CuSnF6 (I4/m) was studied in HSE06, where its magnetic moment per atom equals 0.12 μB per atom.
Fe2Co (P-3m1, no. 164) was studied in PBEsol, where its magnetic moment per atom equals 2.27 μB per atom.
Within r2SCAN, VPtAl (P63/mmc, no. 194) is found to have a magnetic moment per atom of 0.76 μB per atom.
U4Ir4TlIn (P4/m) was studied in LDA, where its magnetic moment per atom equals 0.16 μB per atom.